Calculated properties

r²SCAN run on copper(II) orthovanadate (space group P2_1/c), Ag substitutional on Cu (site 2 of 2), 1 in every 6 substituted (remark: not the ground state) finished: total spin magnetic moment of the cell = 4 Bohr magnetons, maximum site-projected spin moment = 0.670 Bohr magnetons
HSE run on Rb4SSe (space group R-3m), Sr substituting for Rb (10-fold site), 1 in 16 finished: total spin magnetic moment of the cell = 1 Bohr magnetons, maximum site-projected spin moment = 0.072 Bohr magnetons
GGA-PBEsol run on dizinc titanate (space group P4_322), Ga substitutional on Zn (4-fold site), 1 in every 8 substituted (remark: doubtful) finished: total spin magnetic moment of the cell = 0.132 Bohr magnetons, maximum site-projected spin moment = 0.045 Bohr magnetons
MN15 run on ordered Sc0.25In0.25Al0.5N (space group P3m1), neutral missing Al atom (site 1 of 4), 48-atom simulation cell finished: total spin magnetic moment of the cell = 3 Bohr magnetons, maximum site-projected spin moment = 0.568 Bohr magnetons
HSE run on LuBi2O4At (space group P4/mmm), Pb substitutional on Bi, 1 in every 8 substituted (remark: doubtful) finished: total spin magnetic moment of the cell = 0.000 Bohr magnetons, maximum site-projected spin moment = 0.000 Bohr magnetons
r²SCAN run on La4Zr3O12 (space group R-3), neutral La-on-Zr antisite (site 2 of 2), 38-atom cell finished: total spin magnetic moment of the cell = 1 Bohr magnetons, maximum site-projected spin moment = 0.284 Bohr magnetons
r²SCAN run on SrSiO3 (space group Pm-3m), Nb substituting for Si, 12.5% Nb finished: total spin magnetic moment of the cell = 1 Bohr magnetons
SCAN+rVV10 run on HgZn2S2Se (space group P3m1), Tl substituting for Hg, 1 in 4 (remark: doubtful: the moment doesn't fit the electron count, so bands are partly filled on this k-mesh) finished: total spin magnetic moment of the cell = 0.777 Bohr magnetons, maximum site-projected spin moment = 0.173 Bohr magnetons